HfNiGe (F-43m, no. 216) was studied in DFT-LDA, where its direction-averaged hole mass mh (harmonic mean) equals 0.533 mₑ.